Computed values

r2SCAN+D3(BJ) run on V2MoTe6 (space group No. 12) finished: min. Te–1NN distance = 2.542 Å, longest Te–neighbour distance in the first coordination sphere = 2.826 Å